Computed values

We ran r2SCAN on off-center O on Si's site in HfSi2 (hafnium silicide) in No. 63 (Wyckoff 4c site of Si, shortest interatomic distance 2.39 Å (to Si)) (remark: not checked against measurements) and found that its formation energy relative to the most stable O site in the extreme Si-rich limit, where a native defect has zero formation energy is 0.57 eV. When an O–vacancy defect pair (O(i)–V(Al)) in Al-Li compound Al3Li in No. 221 is calculated with r2SCAN (remark: not checked against measurements; may not be converged with the cell's size), the formation energy relative to the most stable O site in the extreme Al-rich limit, where a native defect has zero formation energy is 0.92 eV, the formation energy relative to the most stable O site in the extreme Li-rich limit, where a native defect has zero formation energy is 0.79 eV and the formation energy relative to the most stable O site, at the midpoint of the chemical potential range is 0.86 eV. We ran RPBE on an O–vacancy defect pair (O(i)–V(Al)) in Sc-Al compound ScAl in No. 221 (remark: not checked against measurements) and found that its formation energy relative to the most stable O site in the extreme Sc-rich limit, where a native defect has zero formation energy is 0.00 eV, its formation energy relative to the most stable O site in the extreme Al-rich limit, where a native defect has zero formation energy is 0.67 eV and its formation energy relative to the most stable O site, at the midpoint of the chemical potential range is 0.25 eV. When off-center O on Si's site in NiSi (nickel silicide) in No. 62 is calculated with RPBE (remark: not checked against measurements), the formation energy relative to the most stable O site in the extreme Si-rich limit, where a native defect has zero formation energy is 3.31 eV and the formation energy relative to the most stable O site, at the midpoint of the chemical potential range is 1.44 eV. When an O–vacancy defect pair (O(i)–V(Ni)) in Ni2Si (nickel silicide) in No. 62 (Ni vacancy (4c, nearest neighbour Si at 2.32 Å)) is calculated with RPBE (remark: not checked against measurements), the formation energy relative to the most stable O site in the extreme Ni-rich limit, where a native defect has zero formation energy is 0.36 eV, the formation energy relative to the most stable O site in the extreme Si-rich limit, where a native defect has zero formation energy is 0.00 eV and the formation energy relative to the most stable O site, at the midpoint of the chemical potential range is 0.00 eV.